Computed values

formula & system & functional & remark & energy of segregation from the same kind of site in bulk RuAl to the most stable site (negative if bound) [eV] \\
\hline
B_i at the Σ9(221)[1$\bar{1}$0] STGB in RuAl (CsCl type) & 1.25 solute atoms per nm² & RPBE & not checked against measurements & -1.57 \\